First-principles data

Crystal; Space group; Method; Theoretical smallest direct gap [eV]
SiSn; P3m1, no. 156; HSEsol; 0.934
SnPb6S7; R-3, no. 148; SCAN; 0.308